Calculated properties

CsBF4 (P42/nmc) by DFT (r2SCAN) → occupied Cs p-band center -3.43 eV, DOS gap ΔE above the Cs p-derived band 1.30 eV